Calculations on a neutral missing fluorine atom (site 2 of 5) in monoclinic NaZr<sub>2</sub>TiF<sub>11</sub> (C2/m, no. 12) (30-site supercell) with r²SCAN yield a calculated widest gap near the Fermi level of 5.196 eV and a calculated gap between filled and empty levels of 0.271 eV.

Calculations on a (110)-oriented surface of tetragonal Au<sub>3</sub>InSb<sub>2</sub> (I4/mmm, no. 139) (5.6 Å slab) with PBEsol yield a work function of 4.55 eV.

With r²SCAN, we obtain for HfZr7C4N (R3m) an energy of mixing from Hf8C4N and Zr8C4N in the R-3m structure of -0.723 meV/atom.

Calculations on Rb2CuTaS4 (Fddd) with HSE12s+SOC yield a calculated smallest direct gap of 3.623 eV.

Calculations on a (100)-oriented surface of orthorhombic Rb<sub>3</sub>AuSn<sub>4</sub> (Pmmn, no. 59) (7.1 Å slab) with HSE06 yield a calculated smallest direct gap of 1.345 eV.

Calculations on a palladium atom occupying a zinc lattice site in wurtzite zinc selenide (P6<sub>3</sub>mc, no. 186) (substituted fraction x = 1/18) with r²SCAN yield a lattice constant a of 4.011 Å, a lattice constant c of 6.557 Å, a mean distance from the doped site to its 4 nearest neighbours of 2.512 Å and a change in volume per atom of 0.373 %.

With r²SCAN, we obtain for a (110)-oriented surface of tetragonal V<sub>4</sub>WIr<sub>5</sub> (P4/mmm, no. 123) (5.8 Å slab) a work function of 4.89 eV.

Calculations on a neutral missing carbon atom (next to 6 Ti) in rhombohedral Ti<sub>6</sub>VMoC<sub>4</sub> (R3m, no. 160) (24-site supercell) with HSE06 yield a density of states within about 0.4 eV of the Fermi level of 0.595 states/eV per atom.